First-principles data

Formula; Symmetry; Theory; Remark; Result
CrCoPt2; P4/mmm, tetragonal; MGGAC; -; magnetization M 1.30 μB per atom
HfCrAu6; P4/mmm; r²SCAN; not the ground state; formation enthalpy -0.17 eV/atom